First-principles data

GGA-PBEsol run on PtZnSn₈ [C222, no. 21] finished: average DOS within approximately ±0.2 eV of the Fermi level = 0.480 states/eV per atom
r2SCAN+rVV10 run on magnesium oxide [P4/mmm, no. 123] finished: computed band gap = 2.22 eV [measured: MgO (Fm-3m): band gap 7.7 eV (direct, optical)]
DFT-LDA run on TiFeI6 [R3] finished: V/N = 31.1 Å^3/atom
r²SCAN run on ordered AlAs₀.₅P₀.₅ [P4̄m2, no. 115] finished: heat of formation = -0.68 eV atom⁻¹
GGA-PBEsol run on BePr₃PSe₄ [P4̄3m, no. 215] finished: cell parameter a = 6.196 Å, density ρ = 5.435 g/cm^3, average distance from each atom to its closest neighbor = 2.514 Å
MS2 run on CdPbO₃ [R32, no. 155] (remark: doubtful) finished: average DOS within approximately ±0.2 eV of the Fermi level = 0.046 states/eV per atom
r²SCAN run on RuNi [P4/mmm, no. 123] finished: V/N = 12.1 Å^3/atom
GGA-PBE run on Mg₂ScGa₃O₈ [Cm, no. 8] finished: cell parameter a = 17.05 Å, b lattice parameter = 3.285 Å, unit cell dimension c = 5.700 Å, density ρ = 4.508 g/cm^3, average distance from each atom to its closest neighbor = 1.970 Å, lattice parameter β (conventional cell) = 96.38 degrees
PET-OMAD-S (machine-learned potential) run on W6PtAl [Pm-3], +1.5% biaxial strain in the (001) plane, other dimensions held finished: elastic strain energy = 14.03 meV atom⁻¹, mean in-plane stress (negative in compression) = 9.421 GPa
PET-OMAD-S (machine-learned potential) run on WPtSi [Pnma] finished: softest optical mode frequency at q = 0 (negative if unstable) = 75.62 cm⁻¹
GGA-PBEsol run on MnFePt₆ [P4/mmm, no. 123], under uniaxial strain of +0.5% in the [110] direction finished: net magnetic moment μ = 1.07 μB per atom
revTPSS run on wurtz-stannite MgCu₂SiSe₄, under uniaxial strain of -1.5% in the [100] direction finished: harmonic mean of the directional hole effective masses = 0.473 m₀